Computed values

formula	space group	case	theory	remark	result
dissociation of adsorbed SiHN(CH$_3$)$_2$ into adsorbed N(CH$_3$)$_2$ and SiH on Ni/Si-terminated NiSi(010) (lattice parameters b < a < c)	-	-	optB88-vdW//rev-vdW-DF2	not checked against measurements	reaction energy with each species adsorbed separately 0.17 eV
single Mn adatom at an A step (with a square microfacet) of Al(111)	-	-	transition-state theory on RPBE with r2SCAN+rVV10's prefactor	the same calculation in r2SCAN+rVV10 missed its lab check on barriers; the adatom is metastable, as it's lower once it enters or rearranges the surface	interlayer mass-transport rate per path, hopping mechanism, downward, at 25 °C 76000 s⁻¹; interlayer mass-transport rate per path, hopping mechanism, downward, at 100 °C 2.5e+06 s⁻¹; interlayer mass-transport rate per path, hopping mechanism, downward, at 250 °C 1.3e+08 s⁻¹; interlayer mass-transport rate per path, hopping mechanism, downward, at 400 °C 1.2e+09 s⁻¹
gaseous NbF5(PH3)	-	name: pentafluoro(phosphine)niobium	CCSD(T)//ωB97X-D3(BJ)	not checked against measurements	vertical ionization potential 11.89 eV; VEA 0.79 eV; adiabatic electron affinity (EA_a) 1.64 eV; E(neutral) − E(anion) at the anion's equilibrium geometry 2.31 eV
Mn on a Si site at the Si-terminated NiSi$_2$(111)/O-terminated α-quartz SiO$_2$(0001) coincidence interface	-	lowest-energy site, one solute atom per 0.88 nm², 7:4 surface unit cell match, twist angle 19.1°, SiO$_2$ strain 2.4% and 2.4%	r²SCAN	an idealized interface, with no sites tried inside the SiO2; the partner has distorted	shortest Mn-Ni distance from the solute 2.41 Å; shortest Mn-Si distance from the solute 2.52 Å; Bader charge on the Mn solute atom 0.76 e; Hirshfeld-projected local moment on the Mn impurity atom 3.56 Bohr magnetons; manganese solute atomic volume from Voronoi analysis 14.1 Å3
amorphous In-Zn oxide (In:Zn = 1:5)	-	O atom (of those within 4 Å) whose 1s level changes most at an O vacancy (charge 0)	r2SCAN with half a core hole	such values missed their lab check; a learned potential made the glass; some sites may ionize in a larger cell; some sites include a lasting rearrangement of the glass	arithmetic mean of the oxygen K-edge onsets of 24 sites (defined at 0.25 Mb, 1 eV spectral broadening, energy axis calibrated with the measured ZnO peak) 531.27 eV; lower end of the range of oxygen K-edge onsets across 24 sites (defined at 0.25 Mb, 1 eV spectral broadening, energy axis calibrated with the measured ZnO peak) 530.08 eV; O K-edge XANES onset energy (maximum across 24 sites, 0.25 Mb cross-section criterion, 1 eV broadening, energy scale aligned with the measured ZnO peak) 531.89 eV; site-to-site variation in the oxygen K-edge onset (1σ, 24 sites) 0.47 eV; mean O K-edge onset energy of the 9 sites coordinated by 1 In and 3 Zn (at a cross section of 0.25 Mb, 1 eV broadening, aligned to the experimental ZnO peak) 531.24 eV; 8-site average of the K-shell photoabsorption threshold E$_{th}$ of O in 4-fold Zn coordination (0.25 Mb crossing, 1 eV smearing, calibrated to the experimental ZnO peak position) 531.51 eV
wurtzite AlN with Ca on 16.7% of the cation sites and Si on 16.7% of the cation sites	-	(0001) film at +1% biaxial strain, one quasi-random Al32Ca8Si8N48 cell, uniform polarization reversal through the layered hexagonal structure	r²SCAN	not checked against measurements	ferroelectric switching barrier 429.2 meV per formula unit; energy difference between the reversed and initial states at fixed dopant positions -6.7 meV per formula unit; c-axis spontaneous polarization, half the polarization change on switching 122.8 μC/cm2
Si0.5Ge0.5(100)-(2×1), with one Cl on each dimer atom	-	etch step (*Si)2GeCl2 + HCl(g) → (*Si)GeCl3 + *SiH (HCl breaking the Ge-Si back bond; once the site has reacted with 1 HCl), at the Ge that starts bonded to Cl at 2.17, Cl at 2.19, Si at 2.41 and Si at 2.43 Å, whose 2.43 Å bond breaks, 1.22 nm² cell	transition-state theory on RPBE//r2SCAN+rVV10	r2SCAN+rVV10 missed its lab check on barriers; includes the strain of a crowded layer; one random arrangement of the alloy	log10 of the reaction rate per free site in s⁻¹ from the gas phase at 1 Torr and 25 °C -32.9; log10 of the reaction rate per free site in s⁻¹ from the gas phase at 1 Torr and 250 °C -17.6; log10 of the reaction rate per free site in s⁻¹ from the gas phase at 1 Torr and 600 °C -9.3
aqueous hydrolysis of Ge(OH)$_3$-OH at the Ge–O linkage	-	3 additional explicit water molecules, pure water, associative mechanism	ωB97M-V/C-PCM//B3LYP-D4	this method missed its lab check; in ωB97M-V/SMD it lies below a neighboring minimum, so is no barrier from that side	TS2 free energy vs. free reactants (2 H transfers, 25 °C) 63.5 kJ/mol; TS3 Gibbs energy vs. free reactants (2 H transfers, 25 °C) 65.7 kJ/mol; ΔG‡ of TS4 (Ge–O bond scission) measured from the separated reactants at 25 °C 30.1 kJ/mol
monoclinic ZrO$_2$	-	nitrogen substituting for oxygen paired with carbon substituting for oxygen, charge 0, spin 1/2, on the O site with 4 Zr at a mean 2.21 Å and the O site with 3 Zr at a mean 2.09 Å, about C1 symmetry, nucleus: Zr with 6 O at 2.07 to 2.31 Å and 1 C at 2.41 Å, 3.69 Å from the atom with the most spin	PBEsol on HSE06 geometries	this charge is never the stable one; the isotropic part is numerically unsure by about 3 MHz; the isotropic part lacks core polarization	a$_{iso}$(⁹¹Zr) -4.10 MHz
rutile SnO$_2$	P4$_2$/mnm, no. 136	carbon substituting for tin, charge-neutral defect, C relaxed from the lattice site to an interstitial-like position next to a vacancy	r2SCAN + T-matrix	not checked against measurements	frequency of the lowest phonon-scattering resonance, sharp or broad, determined from scattering phase shifts 3.0 THz
fluorinated (001) surface of monoclinic HfO$_2$ with a bridging F coverage of 7.6 nm⁻²	-	surface Hf atom (bonded to 4 O and 2 F, and to N of the adsorbate; 1.1 Å below the adsorbate-free surface's top heavy atom) beside intact adsorbed N2, surface concentration Γ = 0.95 nm⁻²	r2SCAN+rVV10	one of several forms of this termination; the surface is metastable, as it has a lower form	min. Hf-O bond distance 1.93 Å; maximum bond distance r$_{max}$(Hf–O) 2.19 Å; min. Hf-F bond distance 2.09 Å; maximum bond distance r$_{max}$(Hf–F) 2.15 Å; distance from surface Hf to the bonded N atom of the adsorbate 2.54 Å
cubic Si	Fd-3m, no. 227	Si-site Au impurity at the 90-degree Shockley partial dislocation, Burgers vector 1/6⟨112⟩, line along ⟨110⟩, glide plane (111), core structure: glide set, with the single-period reconstruction, one defect per 15.4 Å of line	HSE06 on r2SCAN geometries	the same calculation in r2SCAN missed its lab check; may be wrong, to judge by measurements	binding energy to the dislocation in charge state 0 (positive = attractive) 1.60 eV